NaCuCdS2 in P3m1 was studied in r²SCAN shifted to the HSE06 gap, where its refractive index at 589 nm (E ⊥ c) equals 2.41 and its RI at 589 nm (along c) equals 2.37. Within r²SCAN+rVV10 shifted to the HSE06 gap, Li2CdPuCl8 in P2/m is found to have an index of refraction at 39° to the a-axis for a wavelength of 589 nm of 1.92, an index of refraction for b-polarized light (589 nm) of 1.97 and a refractive index n for 589 nm light polarised at 42° to the c axis of 2.13. BaNiIn4 in Cmcm was studied in r²SCAN, where its Im ε_inter at ħω = 3 eV equals 11 and its Im ε_inter at ħω = 5 eV equals 5.3. Within r²SCAN, Li3Sm2DyS6 in C2/m is found to have an atomic volume of 21.1 Å^3/atom. CaAu2Zn2Ga2 in R-3m was studied in r²SCAN, where its K0 equals 74 GPa. Within r²SCAN+rVV10, ScUTe3 in Cmcm is found to have a mean energy of the filled tellurium 5s states measured from the Fermi level of -11.44 eV, a number of 5p electrons per tellurium atom in filled states of 4.5 and a mean energy of the filled tellurium 5p states measured from the Fermi level of -3.08 eV. Within r²SCAN+rVV10, C6H16N6O6 in P2_1/c is found to have a number of 2p electrons per nitrogen atom in filled states of 4.2 and a N 2p-band center vs. VBM (occupied states) of -5.96 eV. C26H24N2NiO2S4 in P-1 was studied in r²SCAN+rVV10, where its hydrostatic pressure coefficient of the energy gap equals -20.4 meV/GPa, its calculated derivative of the band gap with respect to ln V equals 0.23 eV, its calculated logarithmic volume derivative of the minimum direct bandgap equals 0.24 eV and its bulk modulus B equals 11.4 GPa. ZrZn3 in P6_3/mmc was studied in r²SCAN, where its Im ε_inter at ħω = 0.5 eV equals 36, its Im ε_inter at ħω = 0.75 eV equals 29, its Im ε_inter at ħω = 1 eV equals 37, its Im ε_inter at ħω = 1.25 eV equals 31, its Im ε_inter at ħω = 1.5 eV equals 23 and its Im ε_inter at ħω = 2 eV equals 16. Ca3Ni8Pt in R-3m was studied in r²SCAN, where its number of 3d electrons per nickel atom in filled states equals 8.9, its mean energy of the filled nickel 3d states measured from the Fermi level equals -1.80 eV, its number of 5d electrons per platinum atom in filled states equals 9.3 and its mean energy of the filled platinum 5d states measured from the Fermi level equals -3.59 eV. Ca2H3Br in P-3m1 was studied in r²SCAN, where its hydrostatic pressure coefficient of the energy gap equals 16.0 meV/GPa, its calculated derivative of the band gap with respect to ln V equals -0.71 eV and its bulk modulus B equals 44.6 GPa. Within r²SCAN+U, MgNiCrO(PO4)2 in Pnma is found to have a hole effective mass along the b axis of 1.9 mₑ, a hole effective mass along [001] of 20 mₑ and a mh* (∥ a) of 23 mₑ. C24H32N2NiO10 in P-1 was studied in r²SCAN+rVV10, where its enthalpy of formation equals -0.41 eV atom⁻¹. Mg14MnAl in P-6m2 was studied in r²SCAN, where its maximum ρλ over the transport axes equals 20.0 ×10⁻¹⁶ Ω m² and its current spin polarisation P equals 5 %. Within r²SCAN, Ca2Rh3ZnGe4 in P-4m2 is found to have a maximum ρλ over the transport axes of 22.1 ×10⁻¹⁶ Ω m². Ag6AuSb in P-1 was studied in r²SCAN, where its Ag 4d partial density of states at the Fermi level per eV per Ag atom equals 0.034, its Au 5d partial density of states at the Fermi level per eV per Au atom equals 0.040, its Sb 5s partial density of states at the Fermi level per eV per Sb atom equals 0.053 and its Sb 5p partial density of states at the Fermi level per eV per Sb atom equals 0.42.